DFT results

* NbSnTi$_{2}$ (space group #225), wavelength: 633, thickness: 10: PBEsol, for the best-conducting or the mean polarisation (remark: above a zero of ε1 at 0.46 eV that is too damped to count) lowest plasmon energy ħω_p (highest-conductivity or averaged polarization) 17.91 eV
* ordered Hf$_{0.8}$Zr$_{0.2}$N (space group #87): r2SCAN, for the best-conducting or the mean polarisation lowest plasmon energy ħω_p (highest-conductivity or averaged polarization) 3.47 eV
* CaGe (space group #63): r2SCAN, for the best-conducting or the mean polarisation (remark: above a zero of ε1 at 0.95 eV that is too damped to count) lowest plasmon energy ħω_p (highest-conductivity or averaged polarization) 13.17 eV
* CoSnSi (space group F-43m): r2SCAN, for the best-conducting or the mean polarisation (remark: above a zero of ε1 at 1.46 eV that is too damped to count) lowest plasmon energy ħω_p (highest-conductivity or averaged polarization) 17.00 eV